First-principles data

Crystal  Symmetry  Theory  Result
CaMg9Au2  I41/amd  DFT (r2SCAN)  average atomic basin volume of calcium from Bader analysis 18.3 Å³; average atomic basin volume of magnesium from Bader analysis 12.7 Å³; average atomic basin volume of gold from Bader analysis 59.1 Å³
erbium tungsten boride ErWB4  Pbam, no. 55  DFT (r2SCAN)  average atomic basin volume of erbium from Bader analysis 13.1 Å³; average atomic basin volume of tungsten from Bader analysis 13.6 Å³; average atomic basin volume of boron from Bader analysis 8.9 Å³
Ga2STe2  Cc, no. 9  r2SCAN+rVV10  average atomic basin volume of gallium from Bader analysis 16.1 Å³; average atomic basin volume of tellurium from Bader analysis 37.9 Å³; average atomic basin volume of sulfur from Bader analysis 28.7 Å³
intermetallic MgRhIrGa  F-43m, no. 216  DFT (r2SCAN)  average atomic basin volume of magnesium from Bader analysis 4.7 Å³; average atomic basin volume of rhodium from Bader analysis 18.2 Å³; average atomic basin volume of iridium from Bader analysis 21.8 Å³; average atomic basin volume of gallium from Bader analysis 11.2 Å³
La2CeN3  C2/c  DFT (r2SCAN)  average atomic basin volume of lanthanum from Bader analysis 20.0 Å³; average atomic basin volume of cerium from Bader analysis 18.2 Å³; average atomic basin volume of nitrogen from Bader analysis 16.2 Å³
Y3Pd4Zn7  C2/m  DFT (r2SCAN)  average atomic basin volume of yttrium from Bader analysis 15.6 Å³; average atomic basin volume of palladium from Bader analysis 22.5 Å³; average atomic basin volume of zinc from Bader analysis 15.8 Å³
ScTiAu4Al2  P4/mmm  DFT (r2SCAN)  average atomic basin volume of scandium from Bader analysis 10.2 Å³; average atomic basin volume of titanium from Bader analysis 10.0 Å³; average atomic basin volume of gold from Bader analysis 24.4 Å³; average atomic basin volume of aluminum from Bader analysis 9.0 Å³
calcium silver mercury chloride CaAgHgCl5  C2/c, no. 15  r2SCAN+rVV10  average atomic basin volume of silver from Bader analysis 23.3 Å³; average atomic basin volume of calcium from Bader analysis 12.9 Å³; average atomic basin volume of mercury from Bader analysis 25.0 Å³; average atomic basin volume of chlorine from Bader analysis 32.8 Å³
CaZn2Al2  I4/mmm  DFT (r2SCAN)  average atomic basin volume of calcium from Bader analysis 14.3 Å³; average atomic basin volume of zinc from Bader analysis 24.9 Å³; average atomic basin volume of aluminum from Bader analysis 15.5 Å³
rubidium potassium thallium fluoride Rb3KTl2F6  C2/m, no. 12  DFT (r2SCAN)  average atomic basin volume of rubidium from Bader analysis 25.5 Å³; average atomic basin volume of potassium from Bader analysis 19.9 Å³; average atomic basin volume of thallium from Bader analysis 29.6 Å³; average atomic basin volume of fluorine from Bader analysis 17.1 Å³
CrHg3O4S2  P21/c, no. 14  DFT (r2SCAN)  average atomic basin volume of mercury from Bader analysis 21.8 Å³; average atomic basin volume of chromium from Bader analysis 7.3 Å³; average atomic basin volume of oxygen from Bader analysis 16.0 Å³; average atomic basin volume of sulfur from Bader analysis 25.0 Å³
lanthanum platinum gallium oxide La3PtGa5O14  P321, no. 150  DFT (r2SCAN)  average atomic basin volume of lanthanum from Bader analysis 18.9 Å³; average atomic basin volume of platinum from Bader analysis 12.6 Å³; average atomic basin volume of gallium from Bader analysis 8.4 Å³; average atomic basin volume of oxygen from Bader analysis 13.8 Å³